Q: What does rev-vdW-DF2//r2SCAN+rVV10 give for the reaction BH3(g) + H* → BH2* + H2(g) (exchange with a surface group; the two bonds swap partners) at a surface Si atom on Si0.5Ge0.5(001)-2×1 with H surface coverage, in-plane lattice constant fixed to that of Si (ε = −2.0%) (2.36 nm² simulation cell) (remark: not checked against measurements; one random arrangement of the alloy)?
A: The pre-reaction adsorption energy, negative when bound is -0.78 eV.

Q: What does HSE06-D3(BJ)//r2SCAN+rVV10 with a CCSD(T) cluster correction give for the etch step (*O)3Si(CH3) + HF(g) → (*O)2SiF(CH3) + *OH (HF breaking the Si-O back bond) on amorphous SiO2 with 4.1 Si-CH3 per nm² (at the Si that starts bonded to O at 1.62, O at 1.64, O at 1.67 and C at 1.85 Å, whose 1.62 Å bond breaks, 1.45 nm² cell) (remark: not checked against measurements; one patch of a glass that a learned potential made; one site of one small amorphous model)?
A: The initial-state adsorption energy E_ad (negative for binding) is -0.35 eV.